First-principles data

crystal; space group; functional; remark; result
TaScCa2O6; R-3, No. 148; DFT (PBEsol); -; "harmonic average of the effective mass of holes over crystal directions 0.722 m₀; shear modulus (VRH average) 37.66 GPa; Hill-averaged Young's modulus 104.8 GPa; elastic stiffness c11 311.0 GPa; elastic stiffness c12 130.0 GPa"
Fe2NaIO6; R3, No. 146; r2SCAN+rVV10; -; "harmonic average of the effective mass of holes over crystal directions 1.440 m₀; maximum local spin moment 3.890 μB"
SrYNO; P4/mmm; DFT-LDA; -; harmonic average of the effective mass of holes over crystal directions 0.184 m₀
MgSbS2Br; C2/m, No. 12; DFT-LDA; -; harmonic average of the effective mass of holes over crystal directions 1.640 m₀
ZrSnBr6; R-3, No. 148; DFT (PBEsol); -; "harmonic average of the effective mass of holes over crystal directions 1.080 m₀; shear modulus (VRH average) 10.67 GPa; Hill-averaged Young's modulus 26.69 GPa; elastic stiffness c11 30.47 GPa; elastic stiffness c12 7.51 GPa"
NaLi3Be2S4; Cm; DFT (PBEsol); -; "harmonic average of the effective mass of holes over crystal directions 0.937 m₀; shear modulus (VRH average) 11.12 GPa; Hill-averaged Young's modulus 30.81 GPa; maximum phonon frequency at Γ (simulation cell) 599.1 1/cm; mixing enthalpy with respect to Ibam Na2BeS2 and Ibam Li2BeS2 16.99 meV/atom; ν_VRH 0.386"
RhNaTe2; R-3m, No. 166; r2SCAN meta-GGA; -; harmonic average of the effective mass of holes over crystal directions 0.623 m₀
GaAlNa2S4; I-42m, No. 121; DFT (PBEsol); doubtful; harmonic average of the effective mass of holes over crystal directions 0.752 m₀
Na2HOCl; P2_1/m, No. 11; r2SCAN+D4; doubtful; harmonic average of the effective mass of holes over crystal directions 2.220 m₀
KN3; R-3m, No. 166; mBJ; doubtful; harmonic average of the effective mass of holes over crystal directions 3.617 m₀
SrH4O2BrCl; Cm, No. 8; DFT (PBEsol); doubtful; "harmonic average of the effective mass of holes over crystal directions 2.072 m₀; longitudinal acoustic velocity (polycrystalline average) 2.772 km s⁻¹; speed of sound (shear waves, polycrystal) 1.332 km s⁻¹; θD from the mean sound velocity 170.7 K"
ScLaGeO5; C2/c, No. 15; r2SCAN meta-GGA; -; harmonic average of the effective mass of holes over crystal directions 1.125 m₀
Ca3AlAsO3; P63/mmc; r2SCAN meta-GGA; -; harmonic average of the effective mass of holes over crystal directions 0.603 m₀
BiTlNa2I4Br2; P1, No. 1; DFT (PBEsol); -; "harmonic average of the effective mass of holes over crystal directions 0.785 m₀; shear modulus (VRH average) 4.38 GPa; Hill-averaged Young's modulus 11.90 GPa; maximum phonon frequency at Γ (simulation cell) 151.6 1/cm; mixing enthalpy with respect to R3 Na2TlBiI6 and R3 Na2TlBiBr6 6.212 meV/atom; ν_VRH 0.359"
MgSiO3; R32, No. 155; DFT (PBEsol); doubtful; harmonic average of the effective mass of holes over crystal directions 2.594 m₀
Zn3CdMgTe5; R3m, No. 160; vdW-DF-cx; -; harmonic average of the effective mass of holes over crystal directions 0.255 m₀
AlHgSbTe; R3m, No. 160; r2SCAN meta-GGA; -; harmonic average of the effective mass of holes over crystal directions 0.118 m₀
NiC2N2Se2; C2/m, No. 12; AM05+U+SOC; -; "harmonic average of the effective mass of holes over crystal directions 0.715 m₀; maximum local spin moment 1.565 μB; largest orbital moment magnitude on any atom 0.180 μB"
NaAgO; Cmme; TASK; -; harmonic average of the effective mass of holes over crystal directions 0.772 m₀
Mg2Sr2SeS3; Pmm2, No. 25; MS1; -; harmonic average of the effective mass of holes over crystal directions 0.638 m₀
Sc2Mg3O6; R3m, No. 160; r2SCAN+D3(BJ)-ATM; -; harmonic average of the effective mass of holes over crystal directions 1.412 m₀
CaAl2TiO6; R3; r2SCAN meta-GGA; doubtful; harmonic average of the effective mass of holes over crystal directions 2.083 m₀
RhLiAgNaH6; P3m1, No. 156; OFR2; -; harmonic average of the effective mass of holes over crystal directions 0.804 m₀
Zn4Cd4S7Se; P3m1, No. 156; DFT (PBEsol); -; "harmonic average of the effective mass of holes over crystal directions 0.390 m₀; shear modulus (VRH average) 22.47 GPa; Hill-averaged Young's modulus 60.51 GPa; elastic stiffness c11 94.32 GPa; elastic stiffness c12 50.18 GPa"